## millerite (NiS)
LDA results
electronic density of states near the Fermi level (within about 0.2 eV): 0.456 states/eV per atom

## orthorhombic titanium vanadium oxide (TiVO4) (Cmmm, #65), on the lattice of TiNbO4
LDA results
electronic density of states near the Fermi level (within about 0.2 eV): 0.558 states/eV per atom
spin polarization ratio near the Fermi energy: 97.72 %
highest spin moment of any atom: 0.952 Bohr magnetons

## tetragonal lanthanum nickel silicide (LaNiSi) (I4_1md, #109), -4.5% biaxial strain in the (001) plane, other dimensions held
WC results
electronic density of states near the Fermi level (within about 0.2 eV): 0.753 states/eV per atom
elastic strain energy: 64.52 meV atom⁻¹
avg. in-plane stress (+ = tension): -12.82 GPa

## monoclinic cobalt platinum nickel silicide (CoPt2NiSi4) (Pm, #6)
TPSS results
remark: doubtful: the average over energy may be far from the value at the Fermi level itself, and can even change the other way
electronic density of states near the Fermi level (within about 0.2 eV): 0.296 states/eV per atom

## trigonal tantalum tungsten carbide (TaWC) (P3m1, #156), on the lattice of TaNbC
LDA results
electronic density of states near the Fermi level (within about 0.2 eV): 0.360 states/eV per atom
mean carrier speed at the Fermi energy: 6.450 10⁵ m/s

## RuCoNiSi6 (P3m1), -0.75% biaxial strain in the (0001) plane
r2SCAN+rVV10 results
electronic density of states near the Fermi level (within about 0.2 eV): 0.304 states/eV per atom

## orthorhombic titanium zirconium vanadium silicide (Ti2ZrVSi4) (Pmmm, #47)
PBEsol results
electronic density of states near the Fermi level (within about 0.2 eV): 0.579 states/eV per atom

## rhombohedral Sb (R-3m, #166), +2% biaxial strain in the (0001) plane
PBEsol results
remark: doubtful
electronic density of states near the Fermi level (within about 0.2 eV): 0.070 states/eV per atom

## rhombohedral ordered Ge0.2Si0.8C (R3m, #160), at 1.5 GPa
LDA results
remark: doubtful
electronic density of states near the Fermi level (within about 0.2 eV): 0.186 states/eV per atom

## trigonal CCr3N3Ta (P3m1, #156), -0.8% uniaxial strain along [0001]
LDA results
electronic density of states near the Fermi level (within about 0.2 eV): 0.419 states/eV per atom

## monoclinic hafnium vanadium molybdenum nitride (HfV2MoN4) (P2/m, #10)
LDA results
electronic density of states near the Fermi level (within about 0.2 eV): 0.421 states/eV per atom

## hexagonal GeNi3Pd3Si2 (P-6, #174), +2.4% biaxial strain in the (0001) plane, other dimensions held
WC results
electronic density of states near the Fermi level (within about 0.2 eV): 0.257 states/eV per atom

## trigonal Ni2In3 intermetallic (P-3m1, #164)
LDA (VWN) results
electronic density of states near the Fermi level (within about 0.2 eV): 0.358 states/eV per atom

## tetragonal MnFePtPd intermetallic (P4mm, #99), on the lattice of MnFePtNi
PBEsol results
electronic density of states near the Fermi level (within about 0.2 eV): 0.925 states/eV per atom
mean carrier speed at the Fermi energy: 3.336 10⁵ m/s
spin polarization ratio near the Fermi energy: -7.50 %
highest spin moment of any atom: 3.245 Bohr magnetons

## orthorhombic zirconium niobium nitride (Zr2NbN3) (Immm, #71)
PBE results
electronic density of states near the Fermi level (within about 0.2 eV): 0.360 states/eV per atom
directionally averaged bare plasma frequency: 7.453 eV
direction-averaged ρλ: 7.510 10⁻¹⁶ Ω m²

## trigonal C2Ge2HfSi3 (P3m1, #156)
SCAN results
electronic density of states near the Fermi level (within about 0.2 eV): 0.260 states/eV per atom

## cubic osmium nickel silicide (OsNi2Si) (Fm-3m, #225), on the lattice of MnNi2Si
PBEsol results
electronic density of states near the Fermi level (within about 0.2 eV): 0.968 states/eV per atom
mean carrier speed at the Fermi energy: 2.160 10⁵ m/s
second-order elastic constant C11: 228.5 GPa
second-order elastic constant C12: 396.0 GPa
second-order elastic constant C44: 46.11 GPa
highest spin moment of any atom: 0.000 Bohr magnetons

## TaWO5 (Amm2)
r2SCAN results
electronic density of states near the Fermi level (within about 0.2 eV): 0.414 states/eV per atom

## monoclinic PdPtSe2Te2 (P2/m, #10), on the lattice of PdNiTe2Se2
PBEsol results
electronic density of states near the Fermi level (within about 0.2 eV): 0.420 states/eV per atom

## rock salt CdTe (Fm-3m, #225)
PBE results
electronic density of states near the Fermi level (within about 0.2 eV): 0.438 states/eV per atom
mean carrier speed at the Fermi energy: 5.681 10⁵ m/s

## hexagonal IrCu intermetallic (P-6m2, #187), on the lattice of CoCu
LDA results
electronic density of states near the Fermi level (within about 0.2 eV): 0.816 states/eV per atom
mean carrier speed at the Fermi energy: 4.375 10⁵ m/s

## hexagonal CoAl3 intermetallic (P-6m2, #187)
r2SCAN results
electronic density of states near the Fermi level (within about 0.2 eV): 0.510 states/eV per atom
mean carrier speed at the Fermi energy: 4.645 10⁵ m/s
spin polarization ratio near the Fermi energy: -12.88 %
highest spin moment of any atom: 0.830 Bohr magnetons

## hexagonal Se2TaTe2W (P-6m2, #187), -3% uniaxial strain along [1-100]
LDA (VWN) results
electronic density of states near the Fermi level (within about 0.2 eV): 0.551 states/eV per atom

## TaMoN2 (P-6m2), at 4 GPa
PBE results
electronic density of states near the Fermi level (within about 0.2 eV): 0.398 states/eV per atom

## tetragonal cobalt zirconium silicide (Co2ZrSi2) (I4/mmm, #139), -3% biaxial strain in the (110) plane, other dimensions held
r2SCAN results
electronic density of states near the Fermi level (within about 0.2 eV): 0.416 states/eV per atom
elastic strain energy: 40.31 meV atom⁻¹
avg. in-plane stress (+ = tension): -17.42 GPa

## α-ThSi2-type CaSi2
TPSS results
electronic density of states near the Fermi level (within about 0.2 eV): 0.264 states/eV per atom

## SnReS4, sheet
LDA (VWN) results
remark: doubtful
electronic density of states near the Fermi level (within about 0.2 eV): 0.179 states/eV per atom

## Co2PBi (P-6m2), on the lattice of Co2PSb
PBE results
electronic density of states near the Fermi level (within about 0.2 eV): 0.677 states/eV per atom
mean carrier speed at the Fermi energy: 4.385 10⁵ m/s

## monoclinic Cu7In3 intermetallic (C2, #5), +2% uniaxial strain along [010]
PW91+SOC results
electronic density of states near the Fermi level (within about 0.2 eV): 0.273 states/eV per atom

## Ti3Ir3GeSi2 (P-6), -2% biaxial strain in the (0001) plane
rSCAN results
electronic density of states near the Fermi level (within about 0.2 eV): 0.557 states/eV per atom

## trigonal ordered Sn0.125Ge0.25Si0.625 (P3m1, #156), at 6 GPa
SCAN results
electronic density of states near the Fermi level (within about 0.2 eV): 0.111 states/eV per atom

## cubic YZrPt4 intermetallic (F-43m, #216)
PBE results
electronic density of states near the Fermi level (within about 0.2 eV): 0.607 states/eV per atom